gas-phase ion-pair formation e⁻ + TaCl4(NHMe) → TaCl4⁻ + NHMe⁺ (rearranged) + e⁻; CCSD(T)//ωB97X-D3(BJ) (remark: not checked against measurements; a ground state's spin is unsure); thermochemical threshold at 0 K: 7.66 eV
gas-phase dissociative ionization e⁻ + Ti(NMe2)(OH) → Ti(OH) + NMe2⁺ (rearranged) + 2 e⁻; B2GP-PLYP-D3(BJ)//ωB97X-D3(BJ) (remark: not checked against measurements; a ground state's spin is unsure); thermochemical threshold at 0 K: 9.43 eV
gas-phase dissociative ionization e⁻ + NbCl4(OiPr) → NbCl4 + OiPr⁺ (rearranged) + 2 e⁻; r2SCAN-D4//ωB97X-D3(BJ) (remark: not checked against measurements); thermochemical threshold at 0 K: 9.12 eV
gas-phase dissociative electron attachment e⁻ + Co(MeCp)(C4H6) → Co(C4H6) + MeCp⁻, ligand: butadiene; ωB97M-V//ωB97X-D3(BJ) (remark: not checked against measurements; the double hybrid and the other functionals disagree; a ground state's spin is unsure); thermochemical threshold at 0 K: 2.24 eV
gas-phase dissociative ionization e⁻ + Ti(NMe2)3(SMe) → Ti(NMe2)3 + SMe⁺ (rearranged) + 2 e⁻; B2GP-PLYP-D3(BJ)//ωB97X-D3(BJ) (remark: not checked against measurements); thermochemical threshold at 0 K: 11.57 eV
gas-phase ion-pair formation e⁻ + MoCl(NMe2) → MoCl⁻ + NMe2⁺ (rearranged) + e⁻; B2GP-PLYP-D3(BJ)//ωB97X-D3(BJ) (remark: not checked against measurements; a ground state's spin is unsure); thermochemical threshold at 0 K: 7.80 eV
the gas-phase dissociative ionization e⁻ + Mo(NtBu)(NH2) → Mo(NtBu)⁺ + NH2 + 2 e⁻; CCSD(T)//ωB97X-D3(BJ) (remark: not checked against measurements); thermochemical threshold at 0 K: 9.97 eV
the gas-phase dissociative ionization e⁻ + RhCp(vtms) → RhCp + SiMe3(vinyl)⁺ + 2 e⁻, vtms: vinyltrimethylsilane; ωB97M-V//ωB97X-D3(BJ) (remark: not checked against measurements); thermochemical threshold at 0 K: 11.19 eV
gas-phase dissociative ionization e⁻ + Y(NH2)(OEt)2 → Y(OEt)2 + NH2⁺ + 2 e⁻; r2SCAN-D4//ωB97X-D3(BJ) (remark: not checked against measurements); thermochemical threshold at 0 K: 14.89 eV
gas-phase ion-pair formation e⁻ + Ni(NMe2) → Ni⁻ + NMe2⁺ (rearranged) + e⁻; ωB97M-V//ωB97X-D3(BJ) (remark: not checked against measurements; the double hybrid and the other functionals disagree); thermochemical threshold at 0 K: 6.94 eV
gas-phase dissociative electron attachment e⁻ + ZrCp(NMe2) → ZrCp⁻ + NMe2; CCSD(T)//ωB97X-D3(BJ) (remark: not checked against measurements); thermochemical threshold at 0 K: 3.12 eV
the gas-phase dissociative ionization e⁻ + WFCl5 → WFCl4 + Cl⁺ + 2 e⁻; CCSD(T)//ωB97X-D3(BJ) (remark: not checked against measurements; some of this molecule's thresholds have a large triples correction); thermochemical threshold at 0 K: 15.08 eV
gas-phase dissociative ionization e⁻ + Hf(OMe)4(thf) → Hf(OMe)4 + THF⁺ + 2 e⁻, thf: tetrahydrofuran; ωB97M-V//ωB97X-D3(BJ) (remark: not checked against measurements); thermochemical threshold at 0 K: 9.81 eV
gas-phase dissociative ionization e⁻ + Mo(vtms)(CO)4 → Mo(CO)4 + SiMe3(vinyl)⁺ + 2 e⁻, vtms: vinyltrimethylsilane; ωB97M-V//ωB97X-D3(BJ) (remark: not checked against measurements; a structure keeps a stray imaginary mode); thermochemical threshold at 0 K: 10.64 eV
gas-phase dissociative electron attachment e⁻ + RhH(chd) → Rh(chd) + H⁻, chd: 1,3-cyclohexadiene; CCSD(T)//ωB97X-D3(BJ) (remark: not checked against measurements; some of this molecule's thresholds have a large triples correction); thermochemical threshold at 0 K: 2.38 eV
the gas-phase ion-pair formation e⁻ + CoCp(CO)(OH2) → CoCp(CO)⁻ + H2O⁺ + e⁻; B2GP-PLYP-D3(BJ)//ωB97X-D3(BJ) (remark: not checked against measurements; a ground state's spin is unsure; spin-contaminated); thermochemical threshold at 0 K: 11.81 eV